Simulation summary

According to DFT (r2SCAN), a Zn atom (bonded to 4 O; 2.60 Å from the defect) at interstitial H (charge -1; as a hydroxyl; nearest metals Ga at 2.5 Å, Zn at 2.6 Å, Zn at 2.6 Å, Zn at 2.9 Å and Ga at 2.9 Å) in amorphous In-Ga-Zn-O (In:Ga:Zn = 1:1:4) (remark: such values missed their lab check; a learned potential made the glass; it may ionize in a larger cell; metals trap two of the electrons, and in HSE06 such forms are almost never as stable as charge +1) has a C_Q (e²qQ/h) of ⁶⁷Zn of 26.4 MHz and an EFG asymmetry parameter η of 0.30.
According to LAK on r2SCAN geometries, the nearest metal to an H on metal at an O vacancy holding one H (charge -1; with two electrons trapped on metals) in non-crystalline InGaZnO₄ (remark: such values missed their lab check, which had only other elements; a learned potential made the glass; most sites may ionize in a larger cell; some sites include a lasting rearrangement of the glass; most sites are probably less stable than at charge +1) has a mean abs(C_Q) of ¹¹⁵In over 16 sites where the atom is In of 292 MHz, a ¹¹⁵In quadrupole coupling e²qQ/h (C_Q), smallest magnitude among 16 sites occupied by In of 92 MHz, a maximum magnitude of the ¹¹⁵In quadrupolar coupling constant C_Q over 16 In sites of 448 MHz, a ¹¹⁵In NQCC (C_Q) magnitude scatter (1σ, N = 16 In sites) of 89 MHz, a size of the quadrupole coupling C_Q of ¹¹⁵In, mean over the 7 sites where it's bonded to 4 O and 1 H of 273 MHz and a size of the quadrupole coupling C_Q of ¹¹⁵In, mean over the 7 sites where it's bonded to 5 O and 1 H of 279 MHz.
According to DFT (r2SCAN), Bi diffusion in bulk Cu (remark: this method missed its lab check) has a Q (formation + migration) of 1.46 eV.
According to r2SCAN on r2SCAN+rVV10 geometries, intact adsorbed CpH on 0.25 ML O(fcc)/Ir(111)-(2×2) (adsorbed at an areal density of 0.98/nm²) (remark: a bond of the surface opens) has a Φ_(surface+adsorbate) of 4.71 eV.
At the hybrid DFT (HSE06) level, a V_O + NH complex near the a-HfO₂/a-InGaZn₄O₇ interface (within non-crystalline InGaZn₄O₇, 0.6 Å from interface no. 1) (remark: one site in one model; the passivant doesn't stay bonded at the defect; this method missed its lab check) shows an A_iso(14N) of the atom with the highest spin population, q = +5 of 46.3 MHz.
At the rev-vdW-DF2 level, *CH₃C(CH₂)NCHCHNC(CH₃)CH₃ → *CH₃C(CH₃)NCHCHN + *CH₃CCH₂ on the Al-terminated (100) facet of NiAl (remark: not checked against measurements) shows a Δ_rE for separately adsorbed species of -0.02 eV.
According to RPBE//rev-vdW-DF2, the reaction 2 NiCp2(g) + 3 Al(CH3)3(g) + 13/2 H2(g) → Ni2Al3(s) + 4 CpH(g) + 9 CH4(g) (remark: this method missed its lab check, putting depositions too far uphill) has an E_elec(products) − E_elec(reactants) of -11.20 eV, a reaction free energy at 200 °C with each gas at 1 bar of -10.33 eV, a reaction free energy at 300 °C with each gas at 1 bar of -10.37 eV and a reaction free energy at 400 °C with each gas at 1 bar of -10.35 eV.
At the DFT (r2SCAN) level, an In atom (bonded to 6 O; 2.62 Å from the defect) at an O vacancy holding two H (charge +2; as one H on metal and a hydroxyl; the missing O was bonded to 1 In and 3 Zn; nearest metals Zn at 1.7 Å, In at 1.9 Å, Zn at 2.2 Å, Zn at 2.7 Å and In at 3.3 Å) in amorphous In-Zn oxide (In:Zn = 1:2) (remark: not checked against measurements; a learned potential made the glass; without the cell's charged background, about 0.2 eV higher per unit of positive charge; with the core hole its sign may differ) shows an In 1s binding energy shift without final-state effects, relative to the In average in the defect-free film of -0.09 eV and a ΔE_B(In 1s, initial state) with respect to the same site in the defect-free cell of 0.29 eV.
At the DFT (PBEsol) level, Cu diffusion along the Σ13 (510)[001] symmetric tilt grain boundary in fcc Al (remark: the same calculation in r2SCAN missed its lab check) shows a Q along [001] (formation + migration) of 0.42 eV.
At the rev-vdW-DF2 level, a bilayer of GaSe-type Ga2SSe (Se-Ga-Ga-S from the bottom) on PtSe2 sliding from AbC AbbA to AbC BccB stacking (anion positions in capital letters, lowest plane first, strained to remove the lattice mismatch) (remark: not checked against measurements; sensitive to the choice of valence shells) shows an interlayer binding energy (in AbC AbbA stacking) of 17.50 meV/Å², a ΔE_slide out of AbC AbbA stacking of 17.60 meV per unit cell, a sliding barrier per area out of AbC AbbA stacking of 1.483 meV/Å^2, an E_barrier for interlayer sliding out of AbC BccB stacking of 14.75 meV per unit cell and a peak interlayer shear stress (out of AbC AbbA stacking) of 365 MPa.
According to rev-vdW-DF2, the reaction CH3CH2OH* → CH2CH2OH* + H* on Mo(110) precovered with 2.3 acac per nm² (1.75 nm² cell, acac: acetylacetonate) (remark: this method missed its lab check on clean surfaces' barriers; the layer has a lower arrangement that the search missed; the clean surface's cell may differ in width) has a change in transition-state energy from the clean surface, with both energies relative to the gas of 0.18 eV.
According to r2SCAN molecular dynamics, one impact of a neutral 25 eV Ar atom on unsupported monolayer graphene (incident along the normal, aimed at a point 0.1 Å from the highest C atom, on a line that passes 0.10 Å from C at the top and 1.36 Å from C at the top, slab at 0 K, depths below the host's highest atom, negative above it) (remark: one trajectory, not a mean) has an instantaneous penetration depth of the projectile at 71.9 fs of -1.28 Å and an instantaneous penetration depth of the projectile at 95.3 fs of -1.89 Å.